[HSE06 hybrid DFT] trigonal Ge4Si7Sn (P3m1, #156): computed Eg = 0.28 eV